Computed values

Q: What does HSE06 give for BaNd2MgO5 (Immm) (remark: 4f levels left out)?
A: The theoretical direct gap Eg^dir is 4.29 eV.

Q: What does r2SCAN give for Ca2PbO4 (Pbam)?
A: The mass per unit volume is 6.04 g/cm3, the energy relative to the most stable decomposition products is -53 meV/atom and the cohesive energy (E_coh) is 4.98 eV per atom.